PBEsol+U predicts that Ti4Si3O (Cmmm) has a N(E) within ~0.2 eV of EF of 0.526 states/eV per atom. HSE06 predicts that IrGa (R-3m) has a N(E) within ~0.2 eV of EF of 0.448 states/eV per atom and a mean carrier speed at the Fermi energy of 8.432 10⁵ m/s. LDA gives Cs2NaVI6 (P-3m1) (remark: doubtful: the average over energy may be far from the value at the Fermi level itself, and can even change the other way) a N(E) within ~0.2 eV of EF of 0.734 states/eV per atom. r²SCAN gives UPtIn (P-62m) (ε_biax = +3% in the (10-10) plane) a N(E) within ~0.2 eV of EF of 0.971 states/eV per atom, a DOS spin polarization near EF of 51.00 % and a largest local magnetic moment (spin contribution) of 2.423 μ_B. PBEsol gives FeZn2Al6 (P-62m) a N(E) within ~0.2 eV of EF of 0.421 states/eV per atom. WC gives In2AgSb (Amm2) (remark: doubtful) a N(E) within ~0.2 eV of EF of 0.302 states/eV per atom. r²SCAN gives CaZn2Si2 (I4/mmm) a N(E) within ~0.2 eV of EF of 0.171 states/eV per atom. PBEsol predicts that Zn2GaAl (C2/m) (ε_biax = +2.4% in the (001) plane) (remark: doubtful: the k-mesh, or the interpolation on it, may be too coarse) has a N(E) within ~0.2 eV of EF of 0.314 states/eV per atom and a mean carrier speed at the Fermi energy of 13.18 10⁵ m/s. PBEsol gives Fe3Si2 (R-3m) a N(E) within ~0.2 eV of EF of 0.736 states/eV per atom, a DOS spin polarization near EF of -52.52 % and a largest local magnetic moment (spin contribution) of 1.574 μ_B. OFR2 gives Pt3Cu4 (R3m) (pressure: 1.5 GPa) a N(E) within ~0.2 eV of EF of 0.498 states/eV per atom. HSE06 predicts that TaNi2B4 (Immm) (pressure: 3 GPa) has a N(E) within ~0.2 eV of EF of 0.251 states/eV per atom. r²SCAN gives V2C (P-3m1) a N(E) within ~0.2 eV of EF of 0.418 states/eV per atom.